DFT results

At the rev-vdW-DF2 level, CH3 on CO/Mo(110) at a precoverage of 7.1 CO/nm² (supercell area of 1.12 nm²) shows a net QTAIM charge on the adsorbate of -0.42 e, an adsorbate-induced work function change of -0.34 eV and a highest harmonic wavenumber of the adsorbate of 2882 cm^-1. According to rev-vdW-DF2, H2 adsorbed on Si-terminated MnP-type RhSi(011) (axes b < a < c) precovered with 15.2 H per nm² (supercell area of 1.58 nm²) has a net QTAIM charge on the adsorbate of -0.01 e, an adsorbate-induced work function change of -0.02 eV and a highest harmonic wavenumber of the adsorbate of 4273 cm^-1. At the rev-vdW-DF2 level, cyclo[C(CH)CCCHCH] adsorbed on Al-terminated D023-ZrAl3(110) shows a net QTAIM charge on the adsorbate of -3.60 e, an adsorbate-induced work function change, one adsorbate per 1.47 nm² of -0.23 eV and a highest harmonic wavenumber of the adsorbate of 3112 cm^-1. According to rev-vdW-DF2, SiH2Cl2 on the Si-terminated IrSi(011) surface (axes b < a < c) with a precoverage of 19.1 Ir per nm² (supercell area of 1.57 nm²) (remark: the surface itself rearranges; it may split as it lands) has a net QTAIM charge on the adsorbate of 0.10 e, an adsorbate-induced work function change of -0.67 eV and a highest harmonic wavenumber of the adsorbate of 2220 cm^-1. According to rev-vdW-DF2, SiCl2OH/Mo5Si3(110) (Si-terminated) has a net QTAIM charge on the adsorbate of -0.37 e, an adsorbate-induced work function change, one adsorbate per 1.01 nm² of 0.24 eV and a highest harmonic wavenumber of the adsorbate of 3589 cm^-1. According to r²SCAN+rVV10, Si2Cl6 on bare h-La2O3(0001) (adsorbed as the whole molecule, 0.83 per square nanometre) (remark: at best metastable, as a reacted form is lower in r2SCAN+rVV10) has a net atoms-in-molecules (Bader) charge on the adsorbate of 0.00 e and a change in vacuum level on adsorption of 1.60 eV. According to rev-vdW-DF2, SiH3(ads) on (Co,Si)-terminated CoSi(100) with CO(ads) already present at 3.4 nm⁻² (supercell area of 1.17 nm²) has a net QTAIM charge on the adsorbate of 0.09 e, an adsorbate-induced work function change of -0.07 eV and a highest harmonic wavenumber of the adsorbate of 2109 cm^-1. According to r²SCAN+rVV10, Hf(NMe2)4 adsorbed on Ge(111), with one Cl on each top Ge atom (coverage 0.80 per nm², intact) (remark: the gap nearly closes, so it's sensitive to the cell and method) has a net atoms-in-molecules (Bader) charge on the adsorbate of 0.12 e and a change in vacuum level on adsorption of -0.43 eV. At the rev-vdW-DF2 level, OH adsorbed on Ru/Si-terminated CsCl-type RuSi(110) precovered with 10.3 O per nm² (0.97 nm² cell) (remark: the surface itself rearranges; the layer rearranges into a lower form than its reference; may include a further rebuilding of the surface) shows a net QTAIM charge on the adsorbate of -0.77 e, an adsorbate-induced work function change of -0.25 eV and a highest harmonic wavenumber of the adsorbate of 3610 cm^-1. At the r²SCAN+rVV10 level, Hf(NEtMe)4 adsorbed on GaN(0001), with NH2 on three in four of the top Ga atoms and NH3 on the rest (coverage 0.95 per nm², intact) (remark: the slab has an unscreened polarization field) shows a net atoms-in-molecules (Bader) charge on the adsorbate of -0.01 e and a change in vacuum level on adsorption of -0.13 eV. According to rev-vdW-DF2, CH2OH adsorbed on Ru(0001) precovered with 5.9 C2H5 per nm² (1.02 nm² cell) has a net QTAIM charge on the adsorbate of -0.29 e, an adsorbate-induced work function change of 0.12 eV and a highest harmonic wavenumber of the adsorbate of 3492 cm^-1. According to rev-vdW-DF2, Cu(P(CH3)3)Cp adsorbed on Al-terminated θ-CuAl2(001) precovered with 2.7 CH3CH(CH2)CH3 per nm² (supercell area of 1.83 nm²) (remark: the search may have missed a lower arrangement of the layer) has a net QTAIM charge on the adsorbate of -2.01 e, an adsorbate-induced work function change of -0.49 eV and a highest harmonic wavenumber of the adsorbate of 3106 cm^-1. According to rev-vdW-DF2, OH adsorbed on Rh(111) precovered with 1.9 (EtCp) per nm² (1.57 nm² cell) has a net QTAIM charge on the adsorbate of -0.49 e, an adsorbate-induced work function change of 0.02 eV and a highest harmonic wavenumber of the adsorbate of 3519 cm^-1. At the rev-vdW-DF2 level, IrCp(CO)2 adsorbed on Ir(211) precovered with 5.5 H per nm² (supercell area of 1.82 nm²) (remark: an adsorbate's ring lies on the surface, and has nearly left its metal) shows a net QTAIM charge on the adsorbate of -0.21 e, an adsorbate-induced work function change of -0.32 eV and a highest harmonic wavenumber of the adsorbate of 3097 cm^-1. At the rev-vdW-DF2 level, CH3(ads) on (Al,Ni)-terminated NiAl(110) with CH2CHCH2(ads) already present at 3.2 nm⁻² (supercell area of 0.94 nm²) shows a net QTAIM charge on the adsorbate of -0.59 e, an adsorbate-induced work function change of -0.14 eV and a highest harmonic wavenumber of the adsorbate of 2927 cm^-1. According to rev-vdW-DF2, Ni(acac)2 adsorbed on Ni/Si-terminated NiSi(111) precovered with 3.9 I per nm² (1.54 nm² cell, acac: acetylacetonate) has a net QTAIM charge on the adsorbate of -2.79 e, an adsorbate-induced work function change of -0.82 eV and a highest harmonic wavenumber of the adsorbate of 3091 cm^-1.